| Formula | System | Functional | Remark | Result |
|---|---|---|---|---|
| the gas-phase dissociative electron attachment e⁻ + ReMe3 → ReMe2 + CH3⁻ | - | CCSD(T)//ωB97X-D3(BJ) | not checked against measurements | thermochemical threshold energy at 0 K 2.49 eV |
| N impurity at an interstitial site in the Σ75 asymmetric GB of fcc Cu, θ = 52.2°, (3 -4 0)/(2 -11 10) | MLFF-screened site, rank 2 out of 90 counting from the most stable, areal solute concentration 1.04 atoms/nm² | LAK + Landauer transport | the same calculation in r2SCAN missed its lab check on pure metals' clean boundaries; may depend on the cell's size | specific resistance added to the clean boundary's 0.11 fΩ m²; specific resistance 0.311 fΩ m²; mean electron reflection probability 26.6 %; Landauer conductance per area 0.8555 ×10¹⁵ S/m² |